Calculated properties

At the r2SCAN meta-GGA level, a stack of amorphous HfO2 between TiN(001) electrodes (interface 2) (remark: one small model of the interface; the same calculation in HSE06 failed its lab check) shows an electron barrier from the Fermi level to the oxide's CBM of 0.75 eV.

At the HSE06 hybrid DFT level, a stack of monoclinic HfO2(010) between W(110) electrodes (interface no. 2) (remark: one small model of the interface; this method failed its lab check) shows an electron barrier from the Fermi level to the oxide's CBM of 1.84 eV.

According to LAK, a ruthenium-electrode MIM stack, Ru(0001)/a-HfO2/Ru(0001) (interface no. 2) (remark: one small model of the interface; the same calculation in HSE06 failed its lab check) has an electron barrier from the Fermi level to the oxide's CBM of 2.25 eV.

According to LAK, a stack of monoclinic ZrO2(010) between TiN(001) electrodes with 5.5 more O per nm² (interface 2) (remark: one small model of the interface; the same calculation in HSE06 failed its lab check) has an electron barrier from the Fermi level to the oxide's CBM of 1.55 eV.